Calculated properties

r2SCAN meta-GGA run on Rb2GeB4O9 [P21], (100) facet, O termination above O finished: Δz of surface O (positive away from the slab center) = 0.01 Å
r2SCAN meta-GGA run on Pd2BaSb2 [P4/nmm], (101) facet, PdSb termination above PdSb and 2 Ba finished: Δz of surface Pd (positive away from the slab center) = -0.16 Å, Δz of surface Sb (positive away from the slab center) = -0.03 Å